We ran ωB97X-D3(BJ) on gas-phase GeH₄ activation by Ru(CH₂CHCHCH₂)(CO)₂ through oxidative addition to yield RuH(CH₂CHCHCH₂)(GeH₃)(CO)₂ and found that its net charge on the Ru atom in reactant 1 by Hirshfeld partitioning is 0.31 e, its bond distance d(Ge–H) (reactant 2, reacting bond) is 1.53 Å, its Mayer bond order of the reacting Ge-H bond in the second reactant is 0.96 and its Hirshfeld charge on Ge in the second reactant is 0.24 e.
When the gas-phase oxidative addition Ru(PhEt) + HBr → RuH(PhEt)Br (PhEt: ethylbenzene) is calculated with ωB97X-V, the net charge on the Ru atom in reactant 1 by Hirshfeld partitioning is 0.20 e.